When the band of the free O-H stretch of weakly hydrogen-bonded OH2 bonded to Y (one mode per cell) at the reacting site after the step Y-O-H* + HfCl4 → Y-O-HfCl3* + HCl (earlier: YCp3 binds at O-H and loses Cp as CpH, then H2O replaces the grafted group's Cp with OH, releasing CpH (twice)) on α-cristobalite SiO2(101) surface with 4.9 single silanol groups per nm² (1.6 nm² surface cell) is calculated with rev-vdW-DF2 (remark: one OH had gained or lost an atom beforehand, which the equation doesn't show; the product may have lower forms), the bond length averaged over the stretching bonds is 0.976 angstrom.

When the band of the rock of CH3 bonded to Si (mixed with the antisymmetric Si-C stretch of CH3 bonded to Si; the lower in wavenumber of 2 such; 2 modes per cell) at the reacting site after the step Si-H* + SiMe3(NMe2) → Si-SiMe3* + HNMe2 on Si(111), with one H on each top Si atom (1.2 nm² cell) is calculated with DFT (PBEsol) (remark: not checked against measurements; the product may have lower forms), the infrared intensity I⊥ (per cell, field perpendicular to the surface plane) is 0.0 km/mol.

We ran rev-vdW-DF2//r2SCAN+rVV10 on initially bare GaAs(110), after adsorbing 13.3 H per nm² (1.35 nm² cell) (remark: a rebuilt layer, which a real surface needn't reach; r2SCAN+rVV10 missed its lab check on level shifts) and found that its E_vac(modified) − E_vac(unmodified), each relative to the potential deep in the slab is -0.47 eV.

We ran ωB97X-D3(BJ) on the gas-phase oxidative addition of H2O to RhH(PF3)3 to form RhH2(OH)(PF3)3 (remark: a species has a lower, rearranged form) and found that its r(O···H) in the product (cleaved bond) is 2.69 angstrom, its O-H Mayer BO (cleaved bond, product) is 0.00, its length of the new rhodium–oxygen bond in the reaction product is 2.06 angstrom, its Mayer bond order of the new Rh-O bond in the product is 0.72, its length of the new rhodium–hydrogen bond in the reaction product is 1.58 angstrom and its Mayer bond order of the new Rh-H bond in the product is 0.85.

When Zn at the Σ3(112)[1-10] symmetric tilt GB in fcc Ir (solute in place of Ir, solute density per area 5.52 nm⁻²) is calculated with PBEsol + spin-orbit coupling + Landauer transport (remark: the same calculation in r2SCAN missed its lab check on pure metals' clean boundaries; may not be converged), the solute-induced increase in specific grain boundary resistance is 0.413 fΩ m², the resistance-area product is 1.01 fΩ m², the ⟨R⟩, average electron reflection probability is 65.9 % and the G/A (Landauer) is 0.6493 ×10¹⁵ S/m².

When Al3Sc (Pm-3m) (L1_2 structure, uniaxial strain normal to (110), lateral lattice fixed) is calculated with r2SCAN meta-GGA (remark: past the first instability in r2SCAN), the d(Al–Sc) of the most stretched bond at tensile strain ε = 42% is 4.100 angstrom.

We ran r2SCAN meta-GGA on an O atom (bonded to 3 In at 2.05 to 2.10 Å) in amorphous oxide with a metal composition of In:Ga:Zn = 2:3:1 (pristine, quenched model 3) (remark: such values missed their lab check; a learned potential made the glass) and found that its ¹⁷O NMR quadrupolar coupling parameter C_Q is 5.79 MHz and its electric-field-gradient (EFG) asymmetry η is 0.33.

We ran r2SCAN meta-GGA on silver incorporated on the indium sublattice in c-In2O3 (minimum-energy configuration at every charge state) (remark: the supercell may bias an open shell's anisotropy; not checked against measurements) and found that its lowest (most negative or least positive) strain derivative of the formation energy among defect orientations, (001) biaxial tension, charge state +1, Fermi level at the valence band maximum is -13 meV/%, its maximum dE_f/dε over defect orientations for biaxial tensile strain in the (001) plane, q = +1, EF at the VBM is 34 meV/%, its rate of change of the formation energy with uniaxial-stress tensile strain along [110], q = +1, Fermi energy at the valence band edge, lowest value over orientations is -13 meV/% and its max. dE_f/dε over orientations (uniaxial stress ∥ [110], tensile ε > 0, q = +1, EF = E_VBM) is 36 meV/%.

We ran PBEsol ΔSCF on HSE06 geometries on a Si atom (bonded to 4 O at 1.62 to 1.66 Å; 2.7 Å from the defect's centre; 4.4 Å into the amorphous SiO2 from the interface) at an O vacancy (charge +2; 6.2 Å into the amorphous SiO2 from the interface) in a stack of monoclinic HfO2(001) film on an amorphous SiO2 substrate (remark: atoms' shifts narrowly missed their lab check; one small model of the interface; includes a wider rearrangement of the stack; atoms move off their sites; the frozen core made Si's shifts 12% too large in test molecules) and found that its final-state (screening) contribution to the Si 2p binding energy shift relative to the same atom in the defect-free structure is -0.07 eV.

We ran r2SCAN+rVV10//rev-vdW-DF2 on CH2C(O)CHC(CH2)O(ads) → CH2C(O)CHC(CH)O(ads) + H(ads) on RuAl(110) with mixed Al/Ru termination (remark: the same calculation in rev-vdW-DF2 missed its lab check; the slab's lower magnetic state isn't used) and found that its barrier height from the adsorbed reactant to the transition state is 0.21 eV.

We ran r2SCAN meta-GGA on an O vacancy with added H near the interface of Si4O5N2 on Si(001) (0.6 Å into the Si from interface 2) (remark: one site in one model; a nearby site is lower; a lower state of another sort isn't counted; the same calculation in HSE06 missed its lab check) and found that its (+1/0) charge transition level above the Si VBM is 0.30 eV.

When vacancy-mediated calcium diffusion in V2AlC (P63/mmc) (substitutional on the Al site, paired with V_Al) is calculated with r2SCAN meta-GGA, the magnetic moment of Ca at the transition state is 0 μB, the relaxation volume ΔV_rel at the transition state is 12.0 Å^3, the minimum Ca-V distance at the transition state is 2.64 angstrom and the minimum Ca-Al distance at the transition state is 2.87 angstrom.

When EtCp adsorbed on Ni/Si-terminated NiSi(111) precovered with 1.9 (EtCp) per nm² (supercell area of 1.54 nm²) is calculated with rev-vdW-DF2, the closest C(ads)–Si(surf) contact is 1.95 angstrom and the maximum C-C bond length within the adsorbate is 1.56 angstrom.

When the reaction Si-H + H2S → Si-SH + H2 of one molecule with one Si-H bond in amorphous SiC:H with a hydrogen content of 42 at.% (simulation cell Si40C44H60) (bond with the minimum transition-state energy among those sampled) is calculated with r2SCAN on r2SCAN+rVV10 geometries (remark: barely checked against measurements; the glass is a bond-switching model; probably about 0.2 eV too low, to judge by coupled cluster on molecules), the barrier height from the molecule's lowest-energy configuration adjacent to the bond is 1.50 eV.

When carbon incorporated on the oxygen sublattice paired with yttrium incorporated on the zirconium sublattice in HfZrO4 (Pc) (polar ortho. phase, Hf and Zr (001) planes stacked alternately, O site of coordination number 3, net charge +1, C1 defect symmetry) is calculated with PBEsol at r2SCAN's lattice, the mean C–O distance (defect C to 2 O neighbours) is 1.483 angstrom.

We ran PBEsol on rescaled r2SCAN geometries on a freestanding nanowire (growth direction [100], diameter 0.64 nm) of PdSi (Pnma) (12 atoms per unit cell, composition Pd6Si6) (remark: not checked against measurements) and found that its energy per atom relative to the bulk crystal at 0 K is 0.905 eV per atom and its excess energy per unit nominal surface area at 0 K is 1.58 J/m².

When nitrogen incorporated on the tellurium sublattice in zinc-blende CdTe is calculated with HSE06 + a hydrogenic model with r2SCAN's band mass (remark: spin-orbit coupling matters here, and is left out; not checked against measurements), the charge-state transition level (0/-1) referenced to the VBM is 0.07 eV and the charge-state transition level (0/-1) under the CBM is 1.50 eV. Experiment gives CdTe (F-43m) a defect level above the valence band of 56 meV (for N, acceptor, Te site, photoluminescence).

When the third transition state for Si–Ge bond cleavage in Si(GeH3)(OH)2-GeH3 (SiGe cluster model) by HF in water (4 further explicit waters, etchant at 1 mol/L, associative path; at this point: H transfer) is calculated with B3LYP-D4/C-PCM, the distance between the central Si and the leaving Ge is 4.605 angstrom and the imaginary frequency magnitude is 532 cm^-1.

When an O atom (bonded to 2 Ga and 1 Zn at 1.83 to 2.04 Å) in amorphous oxide of Ga and Zn in the atomic ratio 1:1 (pristine, quenched model 7) is calculated with HSE06 on r2SCAN geometries (remark: such values missed their lab check; a learned potential made the glass), the ¹⁷O NMR quadrupolar coupling parameter C_Q is 4.60 MHz.

We ran r2SCAN ΔSCF on r2SCAN+rVV10 geometries on an F atom (bonded to C; one of 2 alike) of intact adsorbed CF2 on clean Cu(111) surface (areal coverage of 1.14 per square nanometer) (remark: not checked against measurements) and found that its BE(F 1s) + Φ(adsorbate-free surface) − BE(F 1s, F bonded to C in CF2 gas) is -4.78 eV, its F 1s BE shift, initial-state part (adsorbate-free surface WF added, reference: F bonded to C in gas-phase CF2) is -0.78 eV and its F 1s BE shift due to final-state effects, referenced to F bound to C in CF2 vapor (WF of the adsorbate-free surface added to the BE) is -4.00 eV.

When carbon incorporated on the oxygen sublattice paired with lithium at an interstitial site in beta-Ga2O3 (C2/m) (charge -1, on the O site with 4 Ga at 1.87 to 2.07 Å, atom: Li with 3 O at 1.80 to 1.89 Å, 1 C at 2.21 Å and 2 Ga at 2.25 to 2.30 Å, part of the defect) is calculated with r2SCAN ΔSCF (remark: such values missed their lab check, which had only other elements), the Li 1s core-level binding energy shift relative to substitutional Li on the Ga site in charge state -2 is 0.77 eV, the initial-state contribution to the Li 1s core-level shift relative to substitutional Li on the Ga site in charge state -2 is 1.43 eV and the final-state screening term in ΔEB(Li 1s) relative to Li_Ga(q = -2) is -0.66 eV.

We ran r2SCAN+rVV10//rev-vdW-DF2 on H2O2* → 2 OH* on O-precovered Mo(110) (10.7 O/nm²) (supercell area of 1.12 nm²) (remark: the same calculation in rev-vdW-DF2 missed its lab check on clean surfaces' barriers; the layer has a lower arrangement that the search missed; any barrier to entering the layer is left out; no saddle, as the path falls straight to the products; the top lies below the separated reactants or products) and found that its highest energy on the proposed pathway, relative to the vapor-phase reactant is -1.04 eV.

When W-O bond breaking by H3PO4(aq) in WO3 modeled as a WO2(OH)-OWO2OH cluster (microsolvated by 6 extra waters, 1 mol/L etchant, metal binds the entering ligand first) is calculated with ωB97M-V/SMD//B3LYP-D4 (remark: this method missed its lab check; the vibrations don't confirm a saddle; includes the metal's uptake of water; the metal may hold too few waters; forms with a further bridge, which can be much lower, were left out), the electronic energy of the second saddle point (W-O breaking) relative to the separated-reactant asymptote is -108.6 kJ mol⁻¹.

When the recoil ejection of HfCl2 from the surface of reconstructed, initially unterminated m-HfO2(001) with 2 Cl substituting for each O (2.8 per nm²) (11.56 eV recoil along the outward surface normal applied to HfCl2 as a unit, bridging ligands included, 3 Hf-O and 2 Cl-Hf surface bonds, Hf 2.27 Å beneath the topmost atom, 1.06 nm² supercell, T = 0 K, single MD trajectory, fragment taken as the kicked atoms with any ligands carried along, less any that detached) is calculated with r2SCAN molecular dynamics (remark: may be off, as the trajectory didn't conserve energy well), the restoring force acting on the outgoing fragment, t = 245.04 fs is 1.59 eV/Å and the restoring force acting on the outgoing fragment, t = 317.03 fs is 1.65 eV/Å.

When cadmium incorporated on the magnesium sublattice in MgZn3Se4 (P-43m) (alloy with an ordered atomic arrangement) is calculated with HSE06 hybrid DFT, the dNN(Cd–Se) at q = 0 is 2.61 angstrom and the magnitude of the Cd displacement from its lattice site for defect charge 0 is 0.01 angstrom.

When the second transition state in the aqueous cleavage of the Si-N bond of SiF3-NHSiH3 (a cluster model of silicon nitride) by water (1 further explicit water, in pure water, associative path; at this point: 2 H transfers) is calculated with B3LYP-D4/C-PCM, the distance between the central Si and the leaving N is 1.742 angstrom and the imaginary frequency magnitude is 118 cm^-1.

When the reaction CH3CH2I* → CH3CHI* + H* on Ru(0001) precovered with 4.9 I per nm² (1.02 nm² cell) is calculated with harmonic transition-state theory on RPBE//rev-vdW-DF2, the log10 of the reverse rate coefficient in s⁻¹ per surface site at 300 °C, for unit coverages of the reacting species is 8.3.

When Mg substituting for Hf at the 180° domain wall on (100) in ferroelectric orthorhombic (Pca2_1) HfO2 (wall without tetragonal-mode reversal or polar-layer shift, moving with O kept inside its cation tetrahedron, one q = -2 defect per 51 Å² of wall, located at (0, 0, 0) in the non-polar parent cell) is calculated with HSE06 on r2SCAN+rVV10 geometries (remark: not checked against measurements; depends on the cell's width), the pristine-wall migration barrier for the same area of wall is 0.337 eV.

We ran ωB97M-V//ωB97X-D3(BJ) on gaseous YCl2(OSiMe3) (name: dichloro(trimethylsiloxo)yttrium) and found that its energy of the optimised cation relative to the vertically ionised molecule is -0.98 eV and its ΔE for anion relaxation from the neutral equilibrium structure is -0.15 eV.

We ran ωB97X-D3(BJ) on the activated complex of the gas-phase reaction in which Si2Cl6 silylates ZrCl4 to yield Zr(SiCl3)Cl3 and SiCl4 (on the singlet potential energy surface) and found that its interatomic distance R(Zr-Cl) of the cleaving bond is 2.74 angstrom, its Mayer bond order of the scissile zirconium–chlorine bond is 0.36, its length of the breaking Si–Si bond is 2.72 angstrom, its Mayer bond order for the silicon–silicon bond being cleaved is 0.49, its forming Zr–Si bond length is 2.95 angstrom and its MBO of the forming Zr–Si bond is 0.34.

When bromine trapped by the iridium vacancy in IrAl (Pm-3m) is calculated with r2SCAN meta-GGA (remark: not checked against measurements; the real crystal is probably full of vacancies, unlike this ideal one; the small cell strains the interstitial, raising its energy), the log10 of the vacancy concentration per host atom required to trap 50% of the Br at 100 °C is -73.5, the log10 of the vacancy concentration per host atom required to trap 50% of the Br at 400 °C is -41.0 and the log10 of the vacancy concentration per host atom required to trap 50% of the Br at 800 °C is -26.0.

When sulfur incorporated on the carbon sublattice paired with a vacancy on the silicon sublattice in 4H-SiC (at the h site of C and the k site of Si, spin moment 2 μB in charge state 0 and 1 μB in charge state -1) is calculated with HSE06 hybrid DFT (remark: the spin is unsure; the carrier moves to other atoms on the way, and a lower barrier may exist; such barriers missed their lab check, and real ones can be far lower), the Marcus barrier height for hole trapping at the defect with charge -1 is 1.65 eV.